First-principles data

crystal, system, method, remark, result
am-Al2O3 with 7.2 F per nm² of surface, "reaction Al* + pyridine(g) → Al(py)* (py = pyridine) at a top Al atom (originally bonded to 2 O and 2 F), 1.11 nm² cell", HSE06-D3(BJ)//r²SCAN+rVV10, "not checked against measurements; one patch of a glass that a learned potential made; the surface is metastable, as it has a lower form", reaction energy for uptake of the ligand -1.95 eV
rearranged form of amorphous SiO2 with F, "one impact of a neutral 50 eV Ar atom, incident along the normal, aimed at a point 0.1 Å from the middle of the widest gap between the top atoms, on a line that passes 1.84 Å from F 0.5 Å below the top and 1.56 Å from O 1.2 Å below the top, slab at 0 K, depths below the host's highest atom, negative above it", r²SCAN molecular dynamics, "one trajectory, not a mean; a learned potential made the glass", distance from the impinging particle to its closest neighbor after 27.2 fs of simulation time 2.32 Å; distance from the impinging particle to its closest neighbor after 31.9 fs of simulation time 1.96 Å; distance from the impinging particle to its closest neighbor after 41.7 fs of simulation time 1.58 Å; distance from the impinging particle to its closest neighbor after 43.1 fs of simulation time 1.62 Å; distance from the impinging particle to its closest neighbor after 72.7 fs of simulation time 2.27 Å; distance from the impinging particle to its closest neighbor after 138.9 fs of simulation time 2.22 Å
"slab model of the orthorhombic Pca21 ZrO2 (101) surface (free-standing, 12 cation layers)", "polar axis c, with 1 × (OH⁻ added on the positive face and H⁺ added on the negative face) per 37 Å² cell", one-shot HSE06 on r²SCAN+rVV10 orbitals and geometries, this method missed its lab check; sensitive to the arrangement of H; the k-mesh can miss a band edge, ionisation potential from the bulk valence band maximum at the positively polarised face 6.97 eV; ionization energy (IE) from the bulk VBM at the face with negative polarization charge 6.76 eV
"P42/nmc-phase Hf0.5Zr0.5O2 whose cation sites are 9.38% Ni and whose O sites are 4.69% vacant, the vacancies compensating the dopant", "stress-free, one quasi-random Zr15Hf14Ni3O61 cell", r²SCAN+rVV10, "not checked against measurements; the tetragonal cell is distorted, and is tetragonal only on average", shortest cell edge in the pseudocubic setting 5.051 Å; b_pc (a_pc ≤ b_pc ≤ c_pc) 5.056 Å; largest pseudocubic lattice parameter 5.120 Å